We ran HSE06 on cesium orthovanadate [Imm2] (remark: without LO-TO splitting) and found that its ω_max(Γ) is 863 cm⁻¹.